Simulation summary

At the r2SCAN+rVV10 level, TaTiCo$_{3}$Ru$_{3}$ (Pm) (remark: doubtful: it includes the strain energy of another functional's geometry) shows a mixing energy relative to TaTiCo$_{6}$ and TaTiRu$_{6}$ in the Pmm2 structure of 72.83 meV/atom.